At the PET-OMat-S (machine-learned potential) level, C4Nb3W in Fmm2 shows an energy of mixing from WC and NbC in the P-6m2 structure of -20.43 meV/atom.